Calculated properties

At the r2SCAN+rVV10 level, Ba(BF4)F (space group P3) shows a volumetric mass density of 4.29 g/cm3, an energy above the lowest-energy combination of other phases of 47 meV/atom and an E$_{coh}$ of 5.50 eV atom⁻¹. At the DFT-r2SCAN level, CaTiF6 (space group Fm-3m) shows a volumetric mass density of 2.40 g/cm3 and an E$_{coh}$ of 5.42 eV atom⁻¹. According to DFT-HSE06, RbGaCr$_2$O$_8$ (space group C2/m, #12) has a calculated direct gap E$_g$^dir of 3.92 eV. At the r2SCAN, for the best-conducting or the mean polarisation level, tetragonal BaNi$_2$As$_2$ (remark: above a zero of ε1 at 1.68 eV that is too damped to count) shows a lowest plasmon excitation energy (polarization-averaged or polarized along the best-conducting direction) of 12.85 eV. At the DFT-r2SCAN level, NaLaS$_2$ (sodium lanthanum sulfide) (space group I4$_1$/amd, #141) shows an E$_f$ of -2.13 eV atom⁻¹. At the DFT-r2SCAN level, TaFeP (space group F$\bar{4}$3m, #216) shows a magnetization M of 0.00 Bohr magnetons per atom. At the DFT-r2SCAN level, TlAsTe$_2$ (space group R$\bar{3}$m, #166) shows a magnetization M of 0.00 Bohr magnetons per atom. According to DFT-r2SCAN, CaMgS$_2$ (space group R$\bar{3}$m, #166) (NSP calculation) has a calculated E$_{gap}$ of 3.20 eV. At the DFT-r2SCAN level, LuGaAl$_2$ (space group P4/mmm, #123) shows a magnetization M of 0.00 Bohr magnetons per atom. According to r2SCAN+rVV10, Bi$_2$I$_5$Cl (space group Cm, #8) has an E$_f$ of -0.59 eV atom⁻¹. Experiment gives BiI3 (R-3) a formation enthalpy of -151 kJ/mol (298 K). According to r2SCAN+rVV10, BiI$_3$ (bismuth triiodide) (space group R$\bar{3}$c, #167) has an E$_f$ of -0.45 eV atom⁻¹. At the DFT-r2SCAN level, CaPdH (space group P4/mmm) shows a magnetization M of 0.00 Bohr magnetons per atom.